Simulation summary

Formula; Case; Theory; Remark; Distance from the F solute to the nearest Sc atom [Å]; Distance from the F solute to the nearest O atom [Å]; Atomic volume of the F solute (Voronoi) [Å^3]
interstitial F at the coincidence interface of Al3Sc(111) with O-terminated α-quartz SiO2(0001); most stable site, one solute atom per 0.87 nm², matched at 3:4 surface cells, rotated by 30°, SiO2 strained by 1.7% and 1.7%; r²SCAN; "an idealized interface, with no sites tried inside the SiO2; the partner has distorted; a lower structure may exist"; 2.03; 2.64; 16.2